the reaction CH2CH2OH* + O* → CHCH2OH* + OH* on Ru(0001) | harmonic transition-state theory on optB88-vdW//rev-vdW-DF2 (remark: the same calculation in rev-vdW-DF2 missed its lab check on barriers) | log10 of the site-normalized forward rate constant in s⁻¹ at unit coverages, 200 °C: -1.2 | log10 of the site-normalized forward rate constant in s⁻¹ at unit coverages, 300 °C: 1.4 | log10 of the site-normalized forward rate constant in s⁻¹ at unit coverages, 400 °C: 3.2 | log10 of the reverse rate coefficient in s⁻¹ per surface site at 300 °C, for unit coverages of the reacting species: 4.9
H2* → 2 H* on O-precovered Mo(110) (10.7 O/nm²), slab area 1.12 × 10⁻¹⁴ cm² per cell | harmonic transition-state theory on r2SCAN+rVV10//rev-vdW-DF2 (remark: the same calculation in rev-vdW-DF2 missed its lab check on clean surfaces' barriers; the layer has a lower arrangement that the search missed) | log10 of the forward rate coefficient in s⁻¹ at 200 °C: 12.1 | log10 of the forward rate coefficient in s⁻¹ at 300 °C: 12.2 | log10 of the forward rate coefficient in s⁻¹ at 400 °C: 12.3 | decadic logarithm of the reactive sticking coefficient at 300 °C in the absence of blocking by the layer: -0.3